According to DFT (r2SCAN), ZrIn₃ (space group I4/mmm, tetragonal) has a bulk elastic modulus of 85 GPa.
According to DFT (r2SCAN), NaMnW₂O₈ (space group P1̄, triclinic) has a bulk elastic modulus of 93 GPa.
According to DFT (r2SCAN), Sr2Mg2ON2 (space group R-3m) has a bulk elastic modulus of 99 GPa.
At the DFT (r2SCAN) level, TaMo₄ (space group I4/m, tetragonal) shows a bulk elastic modulus of 261 GPa.
At the DFT (r2SCAN) level, Nb₃Ge (space group P1, triclinic) shows a bulk elastic modulus of 180 GPa.
At the DFT (r2SCAN) level, K₂CuNbOTe₃ (space group P2₁/c, monoclinic) shows a bulk elastic modulus of 18 GPa.
At the DFT (r2SCAN) level, Ta2MnSi6 (space group Immm) shows a bulk elastic modulus of 170 GPa.
At the DFT (r2SCAN) level, MgFeAl₂Cr₂O₈ (space group Imm2, orthorhombic) shows a bulk elastic modulus of 197 GPa.
At the DFT (r2SCAN) level, W₁₆Mo₁₅Sb (space group Immm, orthorhombic) shows a bulk elastic modulus of 290 GPa.
At the DFT (r2SCAN) level, Na₂ZnNiO₄ (space group C2/c, monoclinic) shows a bulk elastic modulus of 127 GPa.
At the r2SCAN+rVV10 level, Ta₃Ru₈Al₃Sn₂ (space group R3̄m, rhombohedral) shows a bulk elastic modulus of 250 GPa.
At the DFT (r2SCAN) level, Sc₁₆Pt₇Ge₈ (space group P1, triclinic) shows a bulk elastic modulus of 94 GPa.
According to DFT (r2SCAN), U₄Zr₅C₉ (space group C2/m, monoclinic) has a bulk elastic modulus of 179 GPa.
According to DFT (r2SCAN), Li3MgTaO5 (space group P-1) has a bulk elastic modulus of 109 GPa.
According to r2SCAN+rVV10, Nd₂CoNiSi₂ (space group P4̄m2, tetragonal) has a bulk elastic modulus of 81 GPa.
At the r2SCAN+rVV10 level, Ca4Bi4WO13 (space group P4/m) shows a bulk elastic modulus of 42 GPa.
At the DFT (r2SCAN) level, LiBeSnPN₄ (space group I4̄, tetragonal) shows a bulk elastic modulus of 165 GPa.
At the DFT (r2SCAN) level, Y3Si4 (space group Cmcm) shows a bulk elastic modulus of 79 GPa.
At the r2SCAN+rVV10 level, RbAuSe (space group Cmcm, orthorhombic) shows a bulk elastic modulus of 19 GPa.
According to r2SCAN+rVV10, Na₂La₂Hg₃ (space group I4/mmm, tetragonal) has a bulk elastic modulus of 31 GPa.
According to DFT (r2SCAN), LaMo₆Se₈ (space group R3̄, rhombohedral) has a bulk elastic modulus of 74 GPa.
At the DFT (r2SCAN) level, UNTe (space group P4/nmm) shows a bulk elastic modulus of 40 GPa.
According to DFT (r2SCAN), Nb14CoB30 (space group P6/mmm) has a bulk elastic modulus of 289 GPa.
At the r2SCAN+rVV10 level, TlSbO₂ (space group C2/c, monoclinic) shows a bulk elastic modulus of 28 GPa.